r2SCAN+rVV10 run on pseudomorphic Zr on Mo(100), 1 monolayer (remark: the slab's magnetism may be an artefact) finished: work function = 3.91 eV, shortest distance from the first layer to substrate Mo = 2.83 Å, Bader charge per atom of the first layer = 0.71 e, magnitude of the top layer's Hirshfeld spin moment per atom = 0.24 μB, top layer's d-band centre relative to the Fermi level = 1.31 eV